DFT results

the reaction SiH3CH3* → SiH2CH3* + H* on Si-terminated PtSi(011) (axes b < a < c) was studied in r2SCAN+rVV10//rev-vdW-DF2 (remark: the same calculation in rev-vdW-DF2 missed its lab check), where its activation barrier from the adsorbed reactant equals 0.23 eV and its energy of the transition state relative to the gas-phase reactant equals -0.10 eV.